{"compound": "EuPd2Si2", "space_group": "I4/mmm", "method": "DFT-r2SCAN", "remark": "in its own antiferromagnetic order", "magnetization M [μ_B/atom]": 0.0}
{"compound": "Mn3O4", "space_group": "I41/amd", "method": "PBE+D3", "remark": "D3 may have made this false; in its own antiferromagnetic order", "magnetization M [μ_B/atom]": 0.0, "experiment": "saturation moment per atom 0.264 μB (body-centred tetragonal)"}
{"compound": "pyrite FeS2", "method": "r2SCAN-L", "magnetization M [μ_B/atom]": 0.0}
{"compound": "FePS3", "space_group": "C2/m", "method": "BEEF-vdW", "remark": "in its own antiferromagnetic order", "magnetization M [μ_B/atom]": 0.0}
{"compound": "spinel CdCr2O4", "space_group": "Fd-3m", "method": "RPBE", "remark": "in its own antiferromagnetic order", "magnetization M [μ_B/atom]": 0.0}
{"compound": "rocksalt EuTe", "method": "optB88-vdW", "magnetization M [μ_B/atom]": 3.5}
{"compound": "C14 Laves phase NbFe2", "space_group": "P63/mmc", "method": "DFT-PBEsol", "magnetization M [μ_B/atom]": 0.1}
{"compound": "monoclinic MoO2", "method": "vdW-DF-cx", "magnetization M [μ_B/atom]": 0.0}